Relaxed structures from a DFT study of Si on P's site at the P core of the 30° Shockley partial in GaP (F-43m)

They can include metastable forms and reference structures, such as a clean host or a free molecule. Learned potentials proposed many of the starting structures, and made any amorphous part.

The defect in the dipole's cell (Ga288P287Si, net moment 1 μB), relaxed in r2SCAN:
576
Lattice="20.6184 -18.908 0.9328 19.5518 18.908 -0.8187 0 0 15.4207" pbc="T T T"
P 12.015 9.043 -0.342
Ga 27.62 9.836 -0.276
P 16.535 5.897 -0.174
Ga 25.435 6.679 -0.191
P 18.74 9.034 -0.157
P 25.41 9.032 -0.199
Ga 14.259 9.823 -0.226
Ga 20.966 9.817 -0.15
P 14.284 12.192 -0.204
P 21.068 2.742 -0.062
Ga 16.594 3.538 -0.109
Ga 23.28 3.533 -0.084
P 23.221 5.889 -0.141
Ga 18.764 6.675 -0.142
P 20.969 12.176 -0.119
Ga 16.527 12.97 -0.132
Ga 23.191 12.964 -0.144
P 16.588 15.333 -0.053
P 23.217 15.321 -0.075
Ga 14.623 0.39 0.047
Ga 18.832 16.133 -0.025
P 12.476 -0.429 0.139
Ga 21.179 0.385 0.051
Ga 25.822 -2.752 0.241
Ga 12.472 -2.794 0.278
P 28.166 -6.676 0.393
Ga 10.321 -6.051 0.441
P 30.425 -3.458 0.401
Ga 30.405 -5.849 0.486
P 10.336 -3.752 0.459
P 8.072 -6.737 0.571
Ga 5.875 -2.775 0.7
Ga 32.693 -2.706 0.819
P 5.907 -0.403 0.831
Ga 3.764 0.413 0.914
P 39.624 -0.405 1.046
Ga 37.423 0.4 1.102
P 32.856 -0.355 1.208
P 4.059 2.767 1.154
Ga 6.334 3.533 1.228
P 6.385 5.902 1.319
Ga 33.163 3.613 1.438
P 33.202 5.957 1.473
Ga 8.64 6.655 1.501
Si 9.207 -0.589 1.646
P 11.007 2.711 1.629
P 30.953 2.887 1.612
Ga 28.756 6.736 1.615
P 28.744 9.077 1.631
Ga 10.893 9.853 1.561
Ga 13.215 3.542 1.733
P 13.17 5.904 1.659
P 26.558 5.905 1.728
Ga 15.404 6.684 1.738
P 15.388 9.047 1.715
Ga 24.295 9.809 1.738
P 17.724 2.746 1.843
P 24.403 2.747 1.847
Ga 26.606 3.547 1.79
P 19.883 5.887 1.795
Ga 22.104 6.67 1.787
P 22.075 9.026 1.774
Ga 17.623 9.824 1.767
P 17.637 12.186 1.798
P 24.287 12.159 1.765
Ga 19.869 12.972 1.817
P 28.886 -0.394 1.903
Ga 19.944 3.529 1.855
P 19.917 15.333 1.895
Ga 22.148 16.133 1.878
P 15.655 -0.398 2.034
P 22.322 -0.405 1.981
Ga 11.292 0.37 2.005
Ga 17.861 0.39 1.995
Ga 24.528 0.389 1.953
P 18.007 -16.141 2.112
Ga 20.235 -15.345 2.084
P 20.233 -3.544 2.11
Ga 15.77 -2.756 2.134
Ga 22.454 -2.762 2.115
P 20.297 -12.983 2.161
Ga 15.867 -12.176 2.218
Ga 22.531 -12.199 2.174
P 15.868 -9.823 2.242
P 22.55 -9.836 2.203
Ga 24.786 -9.056 2.248
Ga 18.09 -9.041 2.202
P 18.067 -6.684 2.187
P 24.777 -6.692 2.223
Ga 20.289 -5.902 2.174
P 13.567 -3.556 2.219
P 26.971 -3.54 2.206
Ga 29.2 -2.718 2.249
Ga 30.938 0.629 2.236
Ga 13.608 -5.912 2.261
Ga 27.012 -5.904 2.294
Ga 9.181 -2.858 2.321
P 29.279 -9.868 2.394
Ga 11.42 -9.068 2.369
P 11.404 -6.726 2.394
P 31.532 -6.671 2.446
Ga 6.948 -5.965 2.514
Ga 33.784 -5.915 2.647
P 6.972 -3.633 2.567
P 33.838 -3.55 2.726
Ga 7.263 0.386 2.657
Ga 36.104 -2.778 2.818
P 2.726 -0.405 2.852
Ga 0.531 0.402 2.905
P 36.332 -0.418 3.016
Ga 34.145 0.369 3.104
P 7.477 2.727 3.157
P 34.249 2.756 3.316
Ga 32.098 6.729 3.421
Ga 9.764 3.439 3.466
P 9.774 5.835 3.461
P 29.86 6.021 3.54
P 12.015 9.043 3.514
Ga 29.883 3.701 3.552
Ga 12.011 6.661 3.561
Ga 14.257 9.825 3.631
Ga 27.633 9.836 3.579
P 14.354 2.742 3.702
P 27.728 2.758 3.705
P 16.529 5.891 3.682
P 23.229 5.891 3.713
Ga 18.759 6.673 3.714
Ga 25.444 6.685 3.661
P 18.74 9.034 3.697
P 25.417 9.039 3.655
Ga 20.968 9.821 3.704
P 14.278 12.195 3.654
P 20.978 12.182 3.735
Ga 16.521 12.97 3.729
Ga 23.204 12.973 3.707
Ga 27.8 0.378 3.846
P 21.076 2.744 3.792
Ga 16.585 3.529 3.751
Ga 23.287 3.533 3.769
P 16.575 15.332 3.814
P 23.255 15.336 3.778
Ga 18.816 16.13 3.836
P 19.01 -0.401 3.917
P 25.609 -0.406 3.916
Ga 14.487 0.389 3.941
Ga 21.214 0.388 3.902
P 21.331 -16.139 4.005
Ga 23.575 -15.345 4.019
Ga 19.113 -2.758 4.029
P 12.263 -0.411 4.042
Ga 16.906 -15.343 4.058
P 16.964 -12.981 4.128
P 23.642 -12.982 4.105
Ga 19.188 -12.193 4.097
P 19.2 -9.831 4.126
Ga 21.429 -9.049 4.127
P 21.411 -6.688 4.11
Ga 16.953 -5.903 4.116
Ga 23.642 -5.91 4.136
P 23.587 -3.55 4.065
P 16.902 -3.547 4.057
Ga 12.432 -2.765 4.137
Ga 25.814 -2.759 4.1
Ga 25.887 -12.203 4.169
P 25.915 -9.833 4.189
Ga 14.76 -9.044 4.181
P 14.738 -6.693 4.172
P 28.171 -6.67 4.246
P 30.439 -3.448 4.244
P 12.548 -9.842 4.264
Ga 28.16 -9.051 4.295
Ga 10.266 -5.903 4.317
Ga 30.411 -5.84 4.336
P 10.223 -3.533 4.323
P 8.063 -6.724 4.426
Ga 5.939 -2.785 4.525
P 6.16 -0.413 4.628
Ga 32.73 -2.739 4.658
Ga 31.009 0.626 4.727
Ga 3.933 0.395 4.751
P 39.578 -0.408 4.923
Ga 37.385 0.401 4.986
P 4.085 2.762 5.002
P 33.059 -0.413 5.051
Ga 6.343 3.547 5.064
P 6.39 5.911 5.173
Ga 33.19 3.618 5.265
P 33.212 5.961 5.327
Ga 8.644 6.66 5.348
P 30.995 2.87 5.426
Ga 10.893 9.857 5.414
P 10.939 2.669 5.499
P 13.149 5.872 5.517
Ga 28.755 6.739 5.492
P 28.745 9.078 5.497
Ga 13.188 3.5 5.594
Ga 26.606 3.548 5.618
P 19.886 5.89 5.648
P 26.557 5.906 5.584
Ga 15.389 6.665 5.593
Ga 22.107 6.673 5.638
P 15.381 9.031 5.568
P 22.078 9.03 5.628
Ga 17.618 9.815 5.621
Ga 24.298 9.812 5.592
P 24.29 12.166 5.624
P 29.074 -0.342 5.747
P 17.731 2.747 5.695
P 24.403 2.747 5.705
Ga 19.95 3.532 5.707
P 17.637 12.178 5.651
Ga 19.869 12.968 5.669
P 19.922 15.33 5.742
Ga 22.151 16.136 5.719
P 15.688 -0.406 5.838
Ga 17.884 0.391 5.821
Ga 24.517 0.39 5.833
Ga 20.228 -15.341 5.941
P 22.315 -0.405 5.856
P 17.999 -16.139 5.971
P 20.294 -12.98 6.017
Ga 22.528 -12.191 6.03
P 18.068 -6.683 6.047
Ga 20.291 -5.902 6.032
P 13.577 -3.567 6.041
P 20.234 -3.544 5.972
Ga 15.78 -2.763 5.974
Ga 22.455 -2.762 5.975
Ga 11.185 0.358 6.032
Ga 15.875 -12.173 6.07
P 15.872 -9.82 6.101
P 22.552 -9.829 6.058
Ga 18.093 -9.04 6.059
Ga 24.789 -9.048 6.105
P 24.786 -6.682 6.078
Ga 13.618 -5.922 6.102
Ga 27.024 -5.891 6.146
P 26.996 -3.522 6.056
Ga 29.23 -2.683 6.091
P 29.28 -9.865 6.247
Ga 11.423 -9.078 6.193
P 11.412 -6.738 6.191
P 31.53 -6.667 6.301
Ga 6.953 -5.966 6.374
Ga 9.165 -2.895 6.363
Ga 33.782 -5.917 6.511
P 6.95 -3.621 6.45
P 33.83 -3.55 6.6
P 2.752 -0.4 6.649
Ga 36.092 -2.769 6.684
Ga 0.555 0.404 6.721
Ga 7.076 0.4 6.672
P 36.277 -0.404 6.912
Ga 34.082 0.432 7.001
P 7.457 2.734 7.011
P 9.156 -0.6 7.051
P 34.244 2.791 7.178
Ga 9.755 3.455 7.344
P 9.764 5.843 7.317
Ga 32.096 6.734 7.271
Ga 29.892 3.601 7.373
P 29.88 5.953 7.39
Ga 12.007 6.659 7.416
P 12.014 9.041 7.367
Ga 27.622 9.834 7.434
P 16.532 5.895 7.536
Ga 25.437 6.679 7.516
P 25.411 9.033 7.51
Ga 14.258 9.817 7.485
P 14.285 12.186 7.507
Ga 27.9 0.432 7.641
P 14.372 2.739 7.554
P 21.071 2.743 7.648
P 27.715 2.778 7.555
Ga 16.594 3.537 7.601
Ga 23.283 3.534 7.623
P 23.222 5.89 7.569
Ga 18.762 6.674 7.568
P 18.739 9.034 7.553
Ga 20.966 9.817 7.559
P 20.969 12.176 7.591
Ga 16.528 12.966 7.581
Ga 23.191 12.962 7.564
P 23.212 15.32 7.635
P 16.59 15.329 7.661
Ga 18.834 16.131 7.688
P 12.472 -0.444 7.85
P 18.976 -0.399 7.78
P 25.69 -0.394 7.754
Ga 14.627 0.393 7.764
Ga 21.186 0.386 7.763
P 21.338 -16.138 7.853
Ga 16.914 -15.337 7.918
Ga 23.581 -15.344 7.864
P 16.889 -3.543 7.915
P 23.602 -3.542 7.919
Ga 19.104 -2.757 7.886
Ga 25.832 -2.751 7.947
P 16.967 -12.976 7.985
P 23.644 -12.981 7.954
Ga 19.191 -12.19 7.954
Ga 25.889 -12.205 8.025
P 19.206 -9.83 7.982
P 25.915 -9.835 8.046
Ga 14.752 -9.043 8.037
Ga 21.434 -9.046 7.983
P 14.727 -6.689 8.031
P 21.419 -6.685 7.965
Ga 16.945 -5.901 7.973
Ga 23.65 -5.904 7.99
Ga 12.495 -2.81 7.985
P 12.532 -9.825 8.121
Ga 28.159 -9.055 8.15
P 28.167 -6.673 8.102
P 30.423 -3.454 8.104
Ga 10.319 -6.058 8.158
Ga 30.406 -5.848 8.194
P 10.347 -3.745 8.163
P 8.071 -6.736 8.28
Ga 5.868 -2.79 8.395
Ga 32.693 -2.736 8.52
P 5.906 -0.413 8.53
Ga 3.757 0.421 8.634
P 39.633 -0.407 8.766
Ga 37.438 0.4 8.82
P 32.907 -0.376 8.902
P 4.059 2.771 8.865
Ga 6.334 3.534 8.933
P 6.384 5.901 9.033
Ga 33.195 3.623 9.137
P 33.209 5.963 9.181
Ga 8.64 6.654 9.212
P 9.213 -0.606 9.319
P 10.984 2.693 9.335
P 30.973 2.914 9.333
Ga 28.757 6.736 9.321
P 28.745 9.078 9.342
Ga 10.893 9.849 9.27
Ga 13.211 3.523 9.444
P 13.16 5.888 9.369
P 26.558 5.909 9.437
Ga 15.398 6.673 9.449
P 15.384 9.037 9.426
Ga 24.3 9.816 9.447
Ga 26.603 3.552 9.488
P 19.883 5.889 9.504
Ga 22.105 6.674 9.495
P 22.079 9.032 9.483
Ga 17.62 9.818 9.478
P 17.636 12.181 9.51
P 24.296 12.171 9.475
Ga 19.868 12.968 9.529
P 17.724 2.747 9.552
P 24.403 2.749 9.555
Ga 19.945 3.531 9.563
P 19.917 15.33 9.608
Ga 22.147 16.13 9.591
P 15.655 -0.4 9.744
P 22.331 -0.403 9.691
P 28.92 -0.394 9.659
Ga 11.306 0.367 9.704
Ga 17.862 0.391 9.704
Ga 24.538 0.392 9.658
Ga 30.978 0.639 9.745
P 18.013 -16.14 9.824
Ga 20.24 -15.342 9.796
P 20.237 -3.543 9.821
Ga 15.778 -2.759 9.844
Ga 22.459 -2.76 9.825
P 20.298 -12.981 9.873
Ga 15.875 -12.173 9.926
Ga 22.532 -12.197 9.886
P 22.552 -9.833 9.914
Ga 18.094 -9.04 9.912
P 18.071 -6.684 9.898
P 24.78 -6.687 9.935
Ga 20.293 -5.901 9.884
P 13.575 -3.562 9.931
P 26.98 -3.535 9.918
P 15.872 -9.821 9.953
Ga 24.787 -9.052 9.961
Ga 13.614 -5.919 9.971
Ga 27.017 -5.902 10.004
Ga 9.195 -2.893 10.017
Ga 29.218 -2.737 9.971
P 29.278 -9.87 10.104
Ga 11.422 -9.072 10.077
P 11.408 -6.728 10.105
P 31.531 -6.675 10.155
Ga 6.96 -5.956 10.222
P 6.975 -3.607 10.272
Ga 7.209 0.383 10.341
Ga 33.784 -5.925 10.358
P 33.837 -3.557 10.435
Ga 36.104 -2.784 10.529
P 2.722 -0.409 10.565
Ga 0.53 0.403 10.621
P 36.325 -0.419 10.728
Ga 34.152 0.395 10.804
P 7.501 2.705 10.85
P 34.259 2.769 11.027
Ga 32.102 6.727 11.129
Ga 9.784 3.437 11.196
P 9.774 5.831 11.171
P 29.861 6.021 11.249
P 12.014 9.038 11.224
Ga 29.859 3.704 11.259
Ga 12.012 6.656 11.273
Ga 14.256 9.822 11.342
Ga 27.632 9.842 11.288
P 14.351 2.74 11.414
P 27.712 2.771 11.417
P 16.527 5.888 11.393
P 23.228 5.894 11.421
Ga 18.759 6.672 11.424
Ga 25.442 6.69 11.37
P 18.74 9.033 11.408
P 25.417 9.044 11.365
Ga 20.968 9.819 11.415
P 14.277 12.192 11.366
P 20.98 12.181 11.445
Ga 16.521 12.967 11.439
Ga 23.206 12.971 11.42
P 21.074 2.745 11.5
Ga 16.585 3.527 11.461
Ga 23.284 3.536 11.476
P 16.573 15.33 11.525
P 23.256 15.334 11.488
Ga 18.815 16.129 11.547
P 19.009 -0.402 11.622
P 25.61 -0.407 11.626
Ga 14.474 0.387 11.641
Ga 21.211 0.389 11.606
Ga 27.788 0.404 11.567
P 21.333 -16.138 11.718
Ga 23.577 -15.344 11.734
Ga 19.114 -2.759 11.739
P 12.236 -0.417 11.746
Ga 16.922 -15.338 11.769
P 16.966 -12.977 11.84
P 23.641 -12.982 11.816
Ga 19.191 -12.19 11.809
P 19.201 -9.83 11.838
Ga 21.43 -9.047 11.838
P 21.413 -6.687 11.821
Ga 16.954 -5.904 11.826
Ga 23.643 -5.908 11.848
P 16.902 -3.548 11.768
P 23.59 -3.548 11.777
Ga 12.438 -2.772 11.846
Ga 25.818 -2.761 11.812
Ga 25.887 -12.207 11.884
P 25.915 -9.837 11.901
Ga 14.762 -9.046 11.892
P 14.74 -6.694 11.884
P 12.549 -9.845 11.972
Ga 28.159 -9.057 12.007
P 28.168 -6.675 11.958
Ga 10.265 -5.901 12.02
P 10.224 -3.519 12.032
P 30.434 -3.467 11.964
P 8.063 -6.716 12.137
Ga 30.41 -5.86 12.05
Ga 5.938 -2.787 12.251
P 6.166 -0.421 12.337
Ga 32.716 -2.761 12.361
Ga 3.931 0.394 12.454
P 39.567 -0.409 12.633
Ga 30.965 0.636 12.638
P 33.017 -0.412 12.717
Ga 37.374 0.403 12.699
P 4.09 2.757 12.712
Ga 6.356 3.519 12.784
P 6.396 5.892 12.877
Ga 33.2 3.621 12.977
P 33.208 5.962 13.039
P 30.984 2.899 13.136
Ga 8.646 6.653 13.063
Ga 10.893 9.851 13.126
P 10.948 2.67 13.215
P 13.151 5.874 13.23
Ga 28.75 6.744 13.202
P 28.743 9.082 13.203
Ga 13.191 3.502 13.311
Ga 26.59 3.557 13.338
P 26.552 5.912 13.293
Ga 15.391 6.666 13.305
Ga 22.107 6.673 13.349
P 15.382 9.032 13.279
P 22.079 9.03 13.339
Ga 17.619 9.815 13.332
Ga 24.298 9.814 13.304
P 24.292 12.166 13.337
P 17.73 2.747 13.404
P 24.393 2.748 13.412
Ga 19.949 3.531 13.416
P 19.886 5.889 13.358
P 17.638 12.178 13.361
Ga 19.87 12.968 13.38
Ga 22.154 16.135 13.433
P 15.68 -0.404 13.537
P 29.022 -0.364 13.472
Ga 17.879 0.391 13.523
Ga 24.499 0.391 13.538
P 19.923 15.33 13.452
P 22.302 -0.406 13.56
P 17.999 -16.139 13.685
Ga 20.23 -15.341 13.655
P 20.293 -12.98 13.729
Ga 22.527 -12.192 13.743
Ga 20.288 -5.903 13.743
P 20.23 -3.545 13.682
Ga 15.774 -2.761 13.683
Ga 22.451 -2.763 13.685
Ga 11.157 0.35 13.746
Ga 15.874 -12.173 13.783
P 15.87 -9.821 13.813
P 22.551 -9.83 13.769
Ga 24.788 -9.05 13.816
Ga 18.091 -9.04 13.771
P 18.066 -6.683 13.758
P 24.784 -6.684 13.789
Ga 13.615 -5.917 13.811
P 13.571 -3.562 13.758
P 26.99 -3.525 13.772
Ga 29.231 -2.714 13.819
Ga 11.422 -9.077 13.899
P 11.411 -6.737 13.893
Ga 27.022 -5.896 13.86
P 29.28 -9.87 13.958
P 31.53 -6.673 14.015
Ga 6.954 -5.959 14.093
Ga 9.166 -2.87 14.082
Ga 33.778 -5.912 14.221
P 6.955 -3.617 14.17
P 33.82 -3.541 14.312
Ga 36.085 -2.769 14.392
P 2.748 -0.402 14.351
Ga 0.552 0.403 14.425
Ga 7.095 0.388 14.386
P 36.238 -0.4 14.61
P 9.167 -0.593 14.723
Ga 34.032 0.436 14.736
P 7.468 2.727 14.732
P 34.231 2.792 14.896
P 9.768 5.842 15.029
Ga 32.091 6.734 14.988
Ga 9.767 3.452 15.069
Ga 29.874 3.607 15.114
P 29.873 5.958 15.096
Ga 12.009 6.663 15.129
P 14.375 2.741 15.268
P 27.699 2.777 15.262
Ga 27.852 0.429 15.375
P 18.968 -0.399 15.487
P 25.654 -0.397 15.454
P 21.34 -16.14 15.563
Ga 16.906 -15.339 15.631
Ga 23.584 -15.347 15.578
P 16.883 -3.541 15.625
P 23.594 -3.545 15.629
Ga 19.098 -2.757 15.595
P 16.962 -12.978 15.697
P 23.645 -12.984 15.663
Ga 19.187 -12.192 15.666
Ga 25.892 -12.214 15.731
P 19.202 -9.831 15.693
Ga 14.748 -9.041 15.749
Ga 21.431 -9.048 15.694
P 14.722 -6.686 15.742
P 21.415 -6.687 15.676
Ga 16.94 -5.899 15.683
Ga 23.646 -5.907 15.701
P 12.528 -9.823 15.83
P 25.916 -9.842 15.753
Ga 28.159 -9.058 15.86
